Computed values

double perovskite Sr2CoMoO6 [No. 87], substitutional La impurity at the Sr site, site fraction 1/6 | WC (remark: not the ground state) | density of states within about 0.4 eV of the Fermi level: 0.310 states/eV per atom | spin polarisation near the Fermi level: -84.02 % | net spin moment of the cell: 8 μB | largest spin moment on one atom: 2.485 μB
CoAu3Al6 [No. 156], neutral Co on the Au site (next to 7 Al), cell size N_atoms = 40 | PBEsol | density of states within about 0.4 eV of the Fermi level: 0.234 states/eV per atom